[PBEsol on HSE06 bands with spin–orbit coupling] ordered Hf0.5Zr0.5O2 (space group Cmmm), conduction-band electrons (remark: The power factor isn't converged with the carriers' mesh of wavevectors): density of states mass of all valleys at 300 K = 1.9 m_e, effective density of states at 300 K = 6.7 ×10¹⁹ per cm³, modelled Seebeck coefficient at 1e18 per cm3 at 300 K = -540 μV/K, modelled highest power factor at 300 K = 13 μW/(cm K²), electronic permittivity = 4.20, static permittivity = 33.8